Computed values

Crystal, Space group, Case, Functional, Remark, Result
pristine (001) facet of m-HfO2, -, "N atom (bonded to 2 C and Hf, and to Hf of the surface; one of 2 alike) of intact adsorbed Hf(NMe2)4, coverage 0.95 per nm²", PBEsol ΔSCF on r2SCAN+rVV10 geometries, "not checked against measurements; the surface is metastable, as it has a lower form; partly dissociated, with a bond stretched by over 18%; includes a rearrangement of the slab", N 1s binding energy shift relative to N bonded to 2 C and one Hf in gas-phase TDMAH 0.25 eV
breaking of the Hf-O bond by aqueous F⁻ in hafnium silicate modeled as the cluster Hf(OSiH3)2(OH)-OSiH3, -, "3 further explicit waters, etchant at 1 mol/L, a path on which the metal first binds the new group", ωB97M-V/C-PCM//B3LYP-D4, "this method missed its lab check; includes the metal's uptake of water; the metal may hold too few waters; forms with a further bridge, which can be much lower, were left out", "ΔG_RC relative to isolated reactants (T = 25 °C) -70.1 kJ mol⁻¹; ΔG of TS1 for Hf-F bond formation at 25 °C with respect to the separate reactants -34.1 kJ mol⁻¹; ΔG of the first intermediate (bond unbroken, new non-aqua ligand on the metal) vs. separated reactants at 25 °C -108.2 kJ mol⁻¹; Gibbs free energy of TS2 (2 H transfers) relative to the separated reactants at 25 °C -62.8 kJ mol⁻¹; G(INT2) − G(separated reactants) at 25 °C (bond intact, new non-aqua ligand on the metal) -75.8 kJ mol⁻¹; G_rel of the 3rd TS (Hf-O bond-breaking step, T = 25 °C, zero at isolated reactants) -31.6 kJ mol⁻¹"
a single Mg adatom at a close-packed step of W(110), -, -, r2SCAN+rVV10, the slab's magnetism may be an artefact, energy at the lower step edge relative to the terrace -0.591 eV
"Mn_4 on the α-cristobalite SiO2(101) surface, surface F concentration 4.9 nm⁻²", -, -, r2SCAN+rVV10, "this method missed its lab check; reactions weren't searched for, so a lower one may exist", energy of a surface-bond-breaking form relative to the ground-state intact form -0.77 eV
Cl-substituted Al site at the metastable Al-terminal θ-CuAl2(001)–N-terminal WC-type TaN(0001) coincidence-lattice interface, -, "most stable site, one solute atom per 1.08 nm², matched at 3:15 surface cells, rotated by 15°, TaN strained by 0.1% and -3.7%", r2SCAN meta-GGA, "an idealized interface, with no sites tried inside the TaN; the clean interface may be only metastable; a lower structure may exist", minimum Cl-Al distance from the solute 2.29 Å; minimum Cl-N distance from the solute 2.90 Å; Voronoi volume V_V of solute Cl 18.1 Å3
rhombohedral Sb2Te3, No. 166, "boron atom occupying a tellurium lattice site (B_Te), on the 6c site with 3 Sb neighbours at a mean 3.00 Å", DD-RSH-CAM, this method missed its lab check, most positive thermodynamically stable charge state 0.00 e; q_min (lowest stable charge state) -1 e
the reaction Ir(MeCp)(chd)* → Ir(MeCp)* + chd* on Ir(111) precovered with 5.6 NH per nm², -, "1.61 nm² cell, chd: 1,3-cyclohexadiene", r2SCAN+rVV10//rev-vdW-DF2, "the same calculation in rev-vdW-DF2 missed its lab check on clean surfaces' barriers; the layer has a lower arrangement that the search missed; the search may have missed a lower arrangement of the layer; a lower path, on which other bonds change too, may exist; DFT didn't follow the whole path", E_a from the adsorbed reactant 1.97 eV; transition-state energy referenced to the vapour-phase reactant 0.76 eV
[WOCl2(OH)2(H2O)]− in water, -, "distorted octahedral, doublet", ωB97M-V/SMD//B3LYP-D4 with no outer waters, -, IAO charge on W 1.71 e; IAO charge per coordinated Cl (avg.) -0.58 e; net IAO charge on the coordinated water molecule 0.11 e; average intrinsic atomic orbital (IAO) charge per OH ligand -0.49 e; partial charge of the oxo oxygen in the intrinsic atomic orbital basis -0.67 e; IAO partial charge of the most positively charged hydrogen atom 0.429 e
Ru(dmpd)2 adsorbed on Ru(0001) precovered with 3.8 NH per nm², -, "1.59 nm² cell, dmpd: 2,4-dimethylpentadienyl", r2SCAN+rVV10//rev-vdW-DF2, the same calculation in rev-vdW-DF2 missed its lab check on clean surfaces, adsorption energy ΔE_ads (exothermic negative) -1.14 eV
pseudomorphic Al0.25Ga0.75As on GaAs(001), -, As atom (bonded to 1 Al at 2.43 Å and 3 Ga at 2.45 to 2.46 Å; 4.0 Å from the defect's centre; 4.9 Å into the Al0.25Ga0.75As from the interface) at Ga on As's site (charge 0; spin moment 2 μB; 4.9 Å into the Al0.25Ga0.75As from the interface) in a stack, HSE06 ΔSCF, atoms' shifts narrowly missed their lab check; one small model of the interface; the alloy is an ordered stand-in; the mean of any spin-split line, As 3d core-level shift (CLS) referenced to the same atom in the defect-free cell -0.16 eV
"a single In adatom on bare Ge(100), with buckled dimers (p(2×2))", -, -, transition-state theory on HSE06//r2SCAN+rVV10 with r2SCAN+rVV10's prefactor, "the same calculation in r2SCAN+rVV10 missed its lab check on barriers; may depend on the cell and k-mesh; the prefactor is assumed, and may be tenfold off", adatom hop rate per path along the easy diffusion direction at 25 °C 3e+09 s⁻¹; adatom hop rate per path along the easy diffusion direction at 100 °C 1.1e+10 s⁻¹; adatom hop rate per path along the easy diffusion direction at 250 °C 5.3e+10 s⁻¹
periodic (101) heterostructure of rutile-structured TiO2 and SnO2, -, "3 and 1 cation planes in turn, stress-free", DFT-LDA, not checked against measurements; the rutile cell can't hold a distortion that may lower it, energy with respect to 0.75 rutile TiO2 + 0.25 rutile SnO2 64.3 meV per formula unit
amorphous gallium-zinc oxide (5:1 Ga:Zn), -, "O atom (bonded to 2 Ga and 1 Zn; 3.76 Å from the defect) at an O vacancy (charge 0; the missing O was bonded to 3 Ga; nearest metals Ga at 1.5 Å, Ga at 1.6 Å, Ga at 2.8 Å, Ga at 3.1 Å and Ga at 3.7 Å)", LAK on r2SCAN geometries, such values missed their lab check; a learned potential made the glass, C_Q(¹⁷O) 4.23 MHz
ordered ZnSe0.25S0.75, No. 215, "carbon atom occupying a zinc lattice site (C_Zn), an ordered alloy", DD-RSH-CAM, -, trap level E_t − E_v (+/2+) 1.39 eV; trap depth E_c − E_t (+/2+) 2.31 eV; trap level E_t − E_v (-/+) 2.26 eV; trap depth E_c − E_t (-/+) 1.45 eV; trap level E_t − E_v (2-/-) 3.07 eV; trap depth E_c − E_t (2-/-) 0.64 eV
gaseous Ir(Me-amd)(C2H4), -, "name: (N,N'-dimethylacetamidinato)(ethylene)iridium", G0W0@ωB97X-D3(BJ)//ωB97X-D3(BJ), not checked against measurements, "E_B of occupied level 1 (numbered from the HOMO, degenerate levels grouped) 6.5 eV; E_B of occupied level 2 (numbered from the HOMO, degenerate levels grouped) 6.6 eV; E_B of occupied level 3 (numbered from the HOMO, degenerate levels grouped) 7.6 eV; E_B of occupied level 4 (numbered from the HOMO, degenerate levels grouped) 8.1 eV; E_B of occupied level 5 (numbered from the HOMO, degenerate levels grouped) 8.9 eV; E_B of occupied level 6 (numbered from the HOMO, degenerate levels grouped) 9.8 eV"
"hydroxylated rutile SnO2(110), with 4.7 terminal OH and 4.7 bridging OH per nm²", -, "C atom (in C2H5O; bonded to 3 H and C) of the adsorbed product of the step OH* + EtOH → OEt* + H2O, coverage 0.78 per nm²", r2SCAN ΔSCF on r2SCAN+rVV10 geometries, "its lab check passed, but had no case like this; the product may have lower forms", "E_B(C 1s) (adsorbate-free surface E_vac = 0, calibrated to one experimental line) 289.79 eV"
4H-SiC, -, "carbon–carbon defect pair (C_Si–C_i), 4H polytype, charge +1, spin 1/2, on the quasi-cubic site of Si, about Cs symmetry, nucleus: Si with 4 C at 1.86 to 1.89 Å, 2.6 Å from the atom with the most spin, mean of 2 alike", PBEsol on HSE06 geometries, the isotropic part lacks core polarization, isotropic hyperfine interaction with the ²⁹Si nucleus -49.7 MHz; anisotropic ²⁹Si hyperfine constant b (A∥ = a + 2b) -2.62 MHz
cubic In2O3, -, "fluorine–vacancy defect pair (F_O–V_In), on the In site with 6 O neighbours at a mean 2.19 Å, net spin 1 μB at charge -1 and 0 μB at charge -2", HISS + one-dimensional multiphonon theory with HSE06 coupling, "one charge is never the lowest (negative U); the host also self-traps holes; from an extrapolated curve; other routes probably dominate; such values missed their lab check badly, and real capture can be far faster", hole capture cross section by direct multiphonon emission at 300 K for the defect in charge state -2 2.2e-15 cm²
hydroxylated anatase TiO2(001) surface (4.7 terminal OH/nm²), -, "surface Ti atom (bonded to 6 O; 1.5 Å below the adsorbate-free surface's top heavy atom) beside intact adsorbed Hf(OMe)4, coverage 0.78 per nm²", HSE06 ΔSCF on r2SCAN+rVV10 geometries, "its lab check passed, but had no case like this; the real surface's full reconstruction is left out; less sure for a transition metal in a compound", Ti 2p3/2 chemical shift referenced to the substrate's own Ti 2p3/2 line -0.10 eV
InN (space group P63mc) with 1.39% Ge occupancy of the In sites (4.5×10²⁰ Ge atoms per cm³), -, "periodic array of neutral dopants, at the undoped r2SCAN lattice, no spin-orbit coupling", TASK on r2SCAN geometries, not checked against measurements, doping-induced shift of the lowest sublevel of the split valence band edge -0.299 eV; spectral weight of the lowest sublevel of the split valence band edge 8 %; E_v(doped) − E_v(undoped) for the second-lowest sublevel of the split edge 0.001 eV; spectral weight in the next-to-lowest level arising from valence band edge splitting 89 %
gaseous hexafluoroethane (C2F6), -, "F atom (bonded to C; one of 6 alike), isolated molecule", CCSD(T) with a fixed core hole on r2SCAN+rVV10 geometries, -, "E_B(F 1s) − E_B(F 1s, F bonded to H in HF gas) 0.98 eV"
the reaction Ti(N(CH3)2)2Cl2* → Ti(CH3NCH2)(N(CH3)2)Cl2* + H* on Al-terminated γ-TiAl(110) precovered with 3.7 CH3CH(CH2)CH3 per nm², -, 1.37 nm² cell, harmonic transition-state theory on rev-vdW-DF2, "this method missed its lab check on clean surfaces' barriers; the surface itself rearranges; the barrier may be too high, as the path starts above the reactants' lowest state; the layer rearranges into a higher form than its reference, and a lower one may exist; may include a further rebuilding of the surface; may be too fast, as any rise to the separated fragments isn't counted", decadic logarithm of the forward rate coefficient in s⁻¹ at 200 °C -8.3; decadic logarithm of the forward rate coefficient in s⁻¹ at 300 °C -4.7; decadic logarithm of the forward rate coefficient in s⁻¹ at 400 °C -2.2
"tetragonal SrTiO3(001) with TiO2 termination, initially bare, after uptake of 9.9 HF/nm²", -, 1.21 nm² cell, HSE06//r2SCAN+rVV10, "a rebuilt layer, which a real surface needn't reach", HOMO level of the slab's upper half relative to vacuum -8.11 eV; E_LUMO − E_vac for the upper half of the slab -4.62 eV
AlN, -, "manganese atom occupying an aluminum lattice site (Mn_Al), charge 0, spin 2, about C3v symmetry, nucleus: Al with 4 N at 1.89 to 1.92 Å, 4.93 Å from the atom with the most spin", DD-PBE0 on HSE06 geometries, the isotropic part lacks core polarization, ²⁷Al Fermi contact coupling A_iso 0.22 MHz; ²⁷Al anisotropic hyperfine constant b (A∥ = a + 2b) 0.15 MHz